Within BEEF-vdW, monoclinic RhPd₃Ca₂Ge₂P₂ (No. 5) is found to have a formation energy of -0.75 eV per atom.
Within GGA-PBEsol, the (101) tetragonal TaZrC₂ surface (No. 129) (t_film = 9.1 Å) is found to have a specific surface energy of 3.81 J/m^2.
Within HSE, Mn_Pt in B20 AlPt (x_Mn = 6.25%) is found to have a density of states within about 0.4 eV of the Fermi energy of 0.113 states/eV per atom, a spin polarization near the Fermi level of -21.06 %, a total spin magnetic moment of the cell of 4.585 μB and a max. atomic spin moment m_s of 4.290 μB.
Within DFT-LDA, a neutral S vacancy (site 1 of 3) in Zn4S3Te (R3m) (32-atom cell, from the pure elements) (remark: doubtful: it includes the strain energy of another functional's geometry) is found to have a ΔE_f of 4.31 eV.
Within GGA-PBEsol, an isolated sheet of InSiTeS₂ is found to have a CBM effective mass of 0.48 m0.
Within r²SCAN, the (100) monoclinic Ag₂Pd₆Pt surface (No. 12) (t_film = 12.4 Å) is found to have a specific surface energy of 1.54 J/m^2.
An isolated sheet of monoclinic SnIrSe₄ (No. 12) (2-layer) was studied in r2SCAN+D3(BJ), where its vacuum work function equals 5.95 eV.
Within HSE, the (010) surface of LaBiO3 (P21/c) (9.5 Å film) is found to have an E_vac − E_CBM of 1.64 eV.